| Formula | System | Theory | Remark | Result |
|---|---|---|---|---|
| α-cristobalite SiO2(101) at a hydroxyl coverage of 4.9 nm⁻² (one OH per silanol Si) | reaction O-AlMe(OiPr)* + H2 → O-AlH(OiPr)* + CH4 (co-reactant's ligand exchange; following O-H* + AlMe2(OiPr) → O-AlMe(OiPr)* + CH4; the grafted Al is bonded to one O and one OH of the surface), computational cell spanning 1.63 nm^2 | transition-state theory on RPBE//r²SCAN+rVV10 | r2SCAN+rVV10 missed its lab check on barriers | log10(r/s⁻¹) per free site from the gas at 1 Torr and 100 °C -25.3; log10(r/s⁻¹) per free site from the gas at 1 Torr and 200 °C -19.2; log10(r/s⁻¹) per free site from the gas at 1 Torr and 300 °C -15.3; log10(r/s⁻¹) per free site from the gas at 1 Torr and 400 °C -12.5 |
| adatom-reconstructed clean Ge(111)-2×2 | reaction H2O(g) → OH* + H* (dissociative adsorption; OH goes to the Ge adatom and H to the Ge rest atom) at an adatom and the nearest rest atom (bare Ge and bare Ge), 1.66 nm² simulation cell | transition-state theory on rev-vdW-DF2//r²SCAN+rVV10 | r2SCAN+rVV10 missed its lab check on barriers | log10(rate/s⁻¹) per free site from the gas at 1 Torr, 300 °C -0.9; log10(rate/s⁻¹) per free site from the gas at 1 Torr, 400 °C -0.4; log10(rate/s⁻¹) per free site from the gas at 1 Torr, 500 °C 0.0; lg(k/s⁻¹), adsorbed state → TS, at 300 °C 6.4; lg(k/s⁻¹), adsorbed state → TS, at 400 °C 7.1 |